DFT results

Compound	Symmetry	Theory	Result
TiP-type hafnium phosphide	-	r2SCAN	ωp 3.30 eV; root mean square (RMS) electron velocity on the Fermi surface 5.23 ×10⁵ m/s; ρλ 26.0 ×10⁻¹⁶ Ω m²; minimum plasma energy ħω_p 2.49 eV; Drude plasma energy (maximum over directions) 3.64 eV; best-axis ρλ 22.2 ×10⁻¹⁶ Ω m²
La4RhSi	C2/c	r2SCAN	ωp 2.20 eV; root mean square (RMS) electron velocity on the Fermi surface 2.78 ×10⁵ m/s; ρλ 30.0 ×10⁻¹⁶ Ω m²; minimum plasma energy ħω_p 1.83 eV; Drude plasma energy (maximum over directions) 2.57 eV; best-axis ρλ 22.5 ×10⁻¹⁶ Ω m²
V17Mn3Si12	Amm2	r2SCAN	ωp 1.84 eV; root mean square (RMS) electron velocity on the Fermi surface 1.74 ×10⁵ m/s; ρλ 28.3 ×10⁻¹⁶ Ω m²; minimum plasma energy ħω_p 1.69 eV; Drude plasma energy (maximum over directions) 2.05 eV; best-axis ρλ 24.4 ×10⁻¹⁶ Ω m²
Ba2In2Bi3	C2/m	r²SCAN+rVV10	ωp 1.70 eV; root mean square (RMS) electron velocity on the Fermi surface 4.68 ×10⁵ m/s; ρλ 84.0 ×10⁻¹⁶ Ω m²; minimum plasma energy ħω_p 0.74 eV; Drude plasma energy (maximum over directions) 2.15 eV; best-axis ρλ 53.5 ×10⁻¹⁶ Ω m²
Sr4Bi2N	Cmmm	r²SCAN+rVV10	ωp 2.22 eV; root mean square (RMS) electron velocity on the Fermi surface 3.27 ×10⁵ m/s; ρλ 36.4 ×10⁻¹⁶ Ω m²; minimum plasma energy ħω_p 1.59 eV; Drude plasma energy (maximum over directions) 2.74 eV; best-axis ρλ 27.2 ×10⁻¹⁶ Ω m²
Au5Zn2	C2/c	r2SCAN	ωp 6.70 eV; root mean square (RMS) electron velocity on the Fermi surface 11.2 ×10⁵ m/s; ρλ 12.7 ×10⁻¹⁶ Ω m²; minimum plasma energy ħω_p 5.79 eV; Drude plasma energy (maximum over directions) 7.21 eV; best-axis ρλ 10.9 ×10⁻¹⁶ Ω m²
Pt9ZnIn2	P4/mmm	r2SCAN	ωp 4.90 eV; root mean square (RMS) electron velocity on the Fermi surface 4.41 ×10⁵ m/s; ρλ 10.1 ×10⁻¹⁶ Ω m²; minimum plasma energy ħω_p 4.28 eV; Drude plasma energy (maximum over directions) 5.19 eV; best-axis ρλ 8.92 ×10⁻¹⁶ Ω m²
YAgIn	Pnma	r2SCAN	ωp 3.70 eV; root mean square (RMS) electron velocity on the Fermi surface 5.22 ×10⁵ m/s; ρλ 19.5 ×10⁻¹⁶ Ω m²; minimum plasma energy ħω_p 3.18 eV; Drude plasma energy (maximum over directions) 4.00 eV; best-axis ρλ 16.6 ×10⁻¹⁶ Ω m²
Sc3Pt2Si3	Cmcm	r2SCAN	ωp 2.75 eV; root mean square (RMS) electron velocity on the Fermi surface 4.09 ×10⁵ m/s; ρλ 28.3 ×10⁻¹⁶ Ω m²; minimum plasma energy ħω_p 2.05 eV; Drude plasma energy (maximum over directions) 3.24 eV; best-axis ρλ 23.3 ×10⁻¹⁶ Ω m²
MgHfAu2	Fm-3m	r2SCAN	ωp 6.17 eV; root mean square (RMS) electron velocity on the Fermi surface 7.46 ×10⁵ m/s; ρλ 10.5 ×10⁻¹⁶ Ω m²
HfAsTe	Immm	r2SCAN	ωp 1.71 eV; root mean square (RMS) electron velocity on the Fermi surface 4.79 ×10⁵ m/s; ρλ 85.9 ×10⁻¹⁶ Ω m²; minimum plasma energy ħω_p 1.37 eV; Drude plasma energy (maximum over directions) 2.15 eV; best-axis ρλ 60.9 ×10⁻¹⁶ Ω m²
NbPd2Au6	C2/m	r2SCAN	ωp 3.63 eV; root mean square (RMS) electron velocity on the Fermi surface 3.69 ×10⁵ m/s; ρλ 15.5 ×10⁻¹⁶ Ω m²; minimum plasma energy ħω_p 3.20 eV; Drude plasma energy (maximum over directions) 3.93 eV; best-axis ρλ 12.6 ×10⁻¹⁶ Ω m²
Pr5Sn3	I4/mcm	r2SCAN	ωp 1.93 eV; root mean square (RMS) electron velocity on the Fermi surface 2.35 ×10⁵ m/s; ρλ 37.7 ×10⁻¹⁶ Ω m²; minimum plasma energy ħω_p 1.36 eV; Drude plasma energy (maximum over directions) 2.73 eV; best-axis ρλ 22.1 ×10⁻¹⁶ Ω m²
Ti3V	Fm-3m	r2SCAN	ωp 3.92 eV; root mean square (RMS) electron velocity on the Fermi surface 3.34 ×10⁵ m/s; ρλ 11.5 ×10⁻¹⁶ Ω m²; charge-current spin polarization Pj 3 %
Au3GaSb	P21/m	r2SCAN	ωp 5.26 eV; root mean square (RMS) electron velocity on the Fermi surface 8.89 ×10⁵ m/s; ρλ 16.6 ×10⁻¹⁶ Ω m²; minimum plasma energy ħω_p 3.41 eV; Drude plasma energy (maximum over directions) 6.34 eV; best-axis ρλ 12.4 ×10⁻¹⁶ Ω m²
V6GaSi	Amm2	r2SCAN	ωp 2.17 eV; root mean square (RMS) electron velocity on the Fermi surface 2.24 ×10⁵ m/s; ρλ 24.9 ×10⁻¹⁶ Ω m²; minimum plasma energy ħω_p 1.59 eV; Drude plasma energy (maximum over directions) 2.81 eV; best-axis ρλ 15.5 ×10⁻¹⁶ Ω m²
Sn2SbSe	P4/mmm	r²SCAN+rVV10	ωp 5.29 eV; root mean square (RMS) electron velocity on the Fermi surface 8.09 ×10⁵ m/s; ρλ 16.5 ×10⁻¹⁶ Ω m²; minimum plasma energy ħω_p 5.12 eV; Drude plasma energy (maximum over directions) 5.61 eV; best-axis ρλ 16.2 ×10⁻¹⁶ Ω m²
Rb2CuTe2	C2/m	r²SCAN+rVV10	ωp 2.09 eV; root mean square (RMS) electron velocity on the Fermi surface 4.54 ×10⁵ m/s; ρλ 53.1 ×10⁻¹⁶ Ω m²; minimum plasma energy ħω_p 0.20 eV; Drude plasma energy (maximum over directions) 3.55 eV; best-axis ρλ 18.3 ×10⁻¹⁶ Ω m²
PtCu4Au4	I4/mmm	r2SCAN	ωp 6.18 eV; root mean square (RMS) electron velocity on the Fermi surface 8.90 ×10⁵ m/s; ρλ 12.1 ×10⁻¹⁶ Ω m²; minimum plasma energy ħω_p 6.16 eV; Drude plasma energy (maximum over directions) 6.21 eV; best-axis ρλ 11.7 ×10⁻¹⁶ Ω m²
Pd12CuSn3	P4/mmm	r2SCAN	ωp 2.85 eV; root mean square (RMS) electron velocity on the Fermi surface 2.47 ×10⁵ m/s; ρλ 17.8 ×10⁻¹⁶ Ω m²; minimum plasma energy ħω_p 2.56 eV; Drude plasma energy (maximum over directions) 2.99 eV; best-axis ρλ 16.7 ×10⁻¹⁶ Ω m²
Mg2Co3Zn	R-3m	r2SCAN	ωp 4.99 eV; root mean square (RMS) electron velocity on the Fermi surface 5.03 ×10⁵ m/s; ρλ 11.8 ×10⁻¹⁶ Ω m²; minimum plasma energy ħω_p 4.96 eV; Drude plasma energy (maximum over directions) 5.05 eV; best-axis ρλ 10.8 ×10⁻¹⁶ Ω m²
TiW	P21/m	r2SCAN	ωp 3.64 eV; root mean square (RMS) electron velocity on the Fermi surface 2.79 ×10⁵ m/s; ρλ 11.5 ×10⁻¹⁶ Ω m²; minimum plasma energy ħω_p 2.78 eV; Drude plasma energy (maximum over directions) 4.55 eV; best-axis ρλ 7.50 ×10⁻¹⁶ Ω m²
Hf2Pt3Au	P4mm	r2SCAN	ωp 4.71 eV; root mean square (RMS) electron velocity on the Fermi surface 7.47 ×10⁵ m/s; ρλ 17.1 ×10⁻¹⁶ Ω m²; minimum plasma energy ħω_p 4.01 eV; Drude plasma energy (maximum over directions) 5.03 eV; best-axis ρλ 14.7 ×10⁻¹⁶ Ω m²
V8W	I4/mmm	r2SCAN	ωp 4.42 eV; root mean square (RMS) electron velocity on the Fermi surface 2.79 ×10⁵ m/s; ρλ 7.69 ×10⁻¹⁶ Ω m²; minimum plasma energy ħω_p 3.77 eV; Drude plasma energy (maximum over directions) 5.49 eV; best-axis ρλ 4.89 ×10⁻¹⁶ Ω m²
ZnGaAl2	P63/mmc	r2SCAN	ωp 9.91 eV; root mean square (RMS) electron velocity on the Fermi surface 13.7 ×10⁵ m/s; ρλ 7.33 ×10⁻¹⁶ Ω m²; minimum plasma energy ħω_p 9.32 eV; Drude plasma energy (maximum over directions) 10.98 eV; best-axis ρλ 6.66 ×10⁻¹⁶ Ω m²
La8AuGe5	I-4	r2SCAN	ωp 0.99 eV; root mean square (RMS) electron velocity on the Fermi surface 1.19 ×10⁵ m/s; ρλ 62.9 ×10⁻¹⁶ Ω m²; minimum plasma energy ħω_p 0.73 eV; Drude plasma energy (maximum over directions) 1.10 eV; best-axis ρλ 51.4 ×10⁻¹⁶ Ω m²
Sc2AuGa	Fm-3m	r2SCAN	ωp 4.46 eV; root mean square (RMS) electron velocity on the Fermi surface 5.58 ×10⁵ m/s; ρλ 14.3 ×10⁻¹⁶ Ω m²
Y2MgZn2	Cmmm	r2SCAN	ωp 4.08 eV; root mean square (RMS) electron velocity on the Fermi surface 4.00 ×10⁵ m/s; ρλ 12.9 ×10⁻¹⁶ Ω m²; minimum plasma energy ħω_p 3.76 eV; Drude plasma energy (maximum over directions) 4.54 eV; best-axis ρλ 9.96 ×10⁻¹⁶ Ω m²
BaNbRuAs2	I-4m2	r2SCAN	ωp 2.64 eV; root mean square (RMS) electron velocity on the Fermi surface 3.43 ×10⁵ m/s; ρλ 25.9 ×10⁻¹⁶ Ω m²; minimum plasma energy ħω_p 1.03 eV; Drude plasma energy (maximum over directions) 3.15 eV; best-axis ρλ 18.8 ×10⁻¹⁶ Ω m²
CaPdAs	I41md	r2SCAN	ωp 3.84 eV; root mean square (RMS) electron velocity on the Fermi surface 6.12 ×10⁵ m/s; ρλ 20.7 ×10⁻¹⁶ Ω m²; minimum plasma energy ħω_p 3.48 eV; Drude plasma energy (maximum over directions) 4.00 eV; best-axis ρλ 18.5 ×10⁻¹⁶ Ω m²
Ti3Pd2Cu	Cmmm	r2SCAN	ωp 4.50 eV; root mean square (RMS) electron velocity on the Fermi surface 3.85 ×10⁵ m/s; ρλ 9.88 ×10⁻¹⁶ Ω m²; minimum plasma energy ħω_p 4.28 eV; Drude plasma energy (maximum over directions) 4.83 eV; best-axis ρλ 9.11 ×10⁻¹⁶ Ω m²
YAg8Ga4	I4/mmm	r2SCAN	ωp 4.95 eV; root mean square (RMS) electron velocity on the Fermi surface 7.37 ×10⁵ m/s; ρλ 15.7 ×10⁻¹⁶ Ω m²; minimum plasma energy ħω_p 4.54 eV; Drude plasma energy (maximum over directions) 5.67 eV; best-axis ρλ 12.8 ×10⁻¹⁶ Ω m²